DFT results

tetragonal Al2ZnHf3 in P4/mmm, no. 123 / r2SCAN / resistivity × MFP, worst axis: 18.0 ×10⁻¹⁶ Ω m²
monoclinic Cu5Ni2La5 in C2/m, no. 12 / r2SCAN / resistivity × MFP, worst axis: 25.9 ×10⁻¹⁶ Ω m²
YAgGe2 in P4/mmm / r2SCAN / resistivity × MFP, worst axis: 12.5 ×10⁻¹⁶ Ω m²
Zr2InBi2 in P4/mbm / r2SCAN+rVV10 / resistivity × MFP, worst axis: 32.5 ×10⁻¹⁶ Ω m²
tetragonal Au5Y4Ca in P4/mmm, no. 123 / r2SCAN / resistivity × MFP, worst axis: 18.5 ×10⁻¹⁶ Ω m²
rhombohedral Cr8Mn3AgS16 in R3m, no. 160 / r2SCAN / resistivity × MFP, worst axis: 151 ×10⁻¹⁶ Ω m² / transport spin polarization: 100 %
ThPd6Hg in P4/mmm / r2SCAN / resistivity × MFP, worst axis: 30.8 ×10⁻¹⁶ Ω m²
monoclinic ZrSc3O6 in P21/m, no. 11 / r2SCAN / resistivity × MFP, worst axis: 908 ×10⁻¹⁶ Ω m²
tetragonal AlZn4Y5 in P4/mmm, no. 123 / r2SCAN / resistivity × MFP, worst axis: 25.6 ×10⁻¹⁶ Ω m²
tetragonal AuPtBaAs2 in P4/nmm, no. 129 / r2SCAN / resistivity × MFP, worst axis: 48.0 ×10⁻¹⁶ Ω m²
tetragonal Pt2Mg4Ca in P42/mnm, no. 136 / r2SCAN / resistivity × MFP, worst axis: 16.6 ×10⁻¹⁶ Ω m²
orthorhombic AuSrBaGeSi2 in Fmmm, no. 69 / r2SCAN / resistivity × MFP, worst axis: 157 ×10⁻¹⁶ Ω m²